Computed values

At the SCAN+rVV10 level, AuCu4Ni2 in P-1 shows a near-Fermi-level density of states (DOS, window half-width ≈ 0.2 eV) of 0.514 states/eV per atom.